CaInGe (calcium indium germanide) (C2/m) was studied in PBEsol (remark: without LO-TO splitting), where its top optical phonon equals 194 cm-1.
Within MGGAC, Ti5SnIn2O2 (titanium tin indium oxide) (I4/mmm) is found to have a calculated band gap of 0.00 eV.